Compound, Symmetry, System, Theory, Work function [eV]
Ti-Nb-Mo compound TiNbMo5, Fmm2, "(010) facet, slab thickness = 11.2 Å", optPBE-vdW, 4.7